Calculated properties

According to r²SCAN, Sc$_{6}$AlSn (P4/mmm) (+1.5% shear deformation between [001] and [100]) has an average nearest-neighbor distance ⟨d$_{NN}$⟩ of 3.108 Å, a shortest center-to-vertex distance in the Al coordination polyhedron of 3.090 Å and a longest Al bond length in the first coordination shell of 3.159 Å.

According to r²SCAN, Ba$_{2}$Y$_{2}$Sn$_{2}$O (I4/mmm) (using the Ba$_{2}$Y$_{2}$Ge$_{2}$O cell parameters) has an average nearest-neighbor distance ⟨d$_{NN}$⟩ of 2.792 Å and an average Sn-site bond length (4 nearest neighbors) of 3.173 Å.